Computed values

Compound & Space group & System & Theory & Result \\
\hline
PbS2 & I4/mcm & holes & HSE06 with spin–orbit coupling & highest power factor over relaxation time (with a coefficient of at least 100 microvolt per K, 600 K) 4.6 ×10¹⁰ W/(m K² s) \\
Sr$_2$MgGe$_2$O$_7$ melilite & - & - & DFT (r2SCAN) & rms displacement along one axis at 298 K (Sr) 0.098 Å; rms displacement along one axis at 298 K (Mg) 0.085 Å; rms displacement along one axis at 298 K (Ge) 0.076 Å; rms displacement along one axis at 298 K (O) 0.108 Å \\